First-principles data

When monoclinic GaPSeS₃ [P2₁/c] is calculated with r2SCAN+rVV10, the mass per unit volume is 3.18 g/cm3, the E_hull (compound itself excluded from the hull) is 14 meV per atom and the E_coh is 3.55 eV per atom.